Crystal, Symmetry, System, Theory, WF [eV]
ScRuSi, No. 189, "(11-20) facet, top layer Ru, then 2 Sc", r2SCAN meta-GGA, 3.7
Hf3Ge, P42/n, "(001) surface, ending in Ge (out of HfGe) over Hf (out of HfGe), Hf, 2 Hf, Hf and HfGe", r2SCAN meta-GGA, 4.2
CdSn2As2, No. 166, "(10-11) facet, top layer Sn, then As", r2SCAN+rVV10, 4.8
TbCo2B2, No. 139, "(101) facet, top layer B, then Co", r2SCAN meta-GGA, 4.8
Tm2Mo3Si4, No. 14, "(001) facet, top layer a half-occupied layer of Mo, then Tm", r2SCAN meta-GGA, 3.6
MnNb4S8, No. 194, "(10-11) facet, top layer a half-occupied layer of S, then Mn, 2 S, 2 S and 4 Nb", r2SCAN meta-GGA, 5.4
Zr3TiN, No. 12, "(010) facet, top layer ZrTiN, then Zr", r2SCAN meta-GGA, 3.3
Sr4Ca5, No. 139, "(101) facet, top layer a half-occupied layer of Sr2Ca, then SrCa2", r2SCAN meta-GGA, 2.7
Sr3Cr2O8, R-3m, "(10-11) surface, ending in Sr over Sr and O", r2SCAN meta-GGA, 1.5
SrAuZn3, No. 107, "(101) facet, top layer Sr, then Zn and Au", r2SCAN meta-GGA, 2.3
CsCl-type iron monosilicide, -, "(111) facet, top layer Si, then Fe", r2SCAN meta-GGA, 5.1
CoPd3, No. 123, "(100) facet, top layer CoPd, then 2 Pd", r2SCAN meta-GGA, 4.5